First-principles data

With DFT (r2SCAN), we obtain for a thin (11-20)-oriented layer of LuB2 (lutetium boride) (about 10 Å thick) a work function φ of 3.5 eV.